Simulation summary

TPSS run on CaLa₂O₄ (Fd3̄m) finished: mean electron mass = 0.90 m_e
GGA-PBEsol run on La₂YLi₃O₆ (C2/m) finished: mean electron mass = 0.53 m_e
r²SCAN run on Hf₅SSe₉ (P3m1) finished: mean electron mass = 0.50 m_e
HSE run on SnO2 (P6222) finished: mean electron mass = 0.36 m_e; vs measured: SnO2 (P42/mnm): electron mass 0.3 m_e (density-of-states)